Simulation summary

Calculations on gaseous SiCl2(OMe) (name: dichloro(methoxo)silicon) with PBE0-D3(BJ)//ωB97X-D3(BJ) (remark: not checked against measurements) yield a vertical ionization energy of 8.67 eV, an adiabatic ionization energy of 7.35 eV, a vertical electron affinity of 1.31 eV, an adiabatic electron affinity of 2.43 eV and an anion vertical detachment energy of 3.36 eV.
With CCSD(T)//ωB97X-D3(BJ), we obtain for gaseous C3H6 (name: propene) a vertical ionization energy of 10.04 eV and an adiabatic ionization energy of 9.69 eV.